compound, symmetry, case, functional, result
tetragonal RhNi₄, I4/mmm, -, r2SCAN+rVV10, density of states within about 0.2 eV of the Fermi level 1.114 states/eV per atom; spin polarisation near the Fermi level -69.48 %; largest spin moment on one atom 0.870 μB; orbital moment of the most magnetic element 0.058 μB
monoclinic VPtSe₃Te, Cm, +1% biaxial strain parallel to (100), rev-vdW-DF2, "largest spin moment on one atom 1.043 μB; energy relative to the unstrained cell 1.132 meV/atom; mean in-plane stress, positive in tension 0.936 GPa"
WC-type TaN, -, "-3.6% equibiaxial strain in (101̄0), other strain components zero", HSE03, "energy relative to the unstrained cell 90.87 meV/atom; mean in-plane stress, positive in tension -41.20 GPa"
monoclinic In₃AlAs₄, Cm, -, BLYP+D3, volume 28.4 Å³/atom